formula & space group & method & heat of formation [eV/atom] \\
\hline
ZrMoS₄ & Pmma, no. 51 & PBE+D3(BJ) & -1.13 \\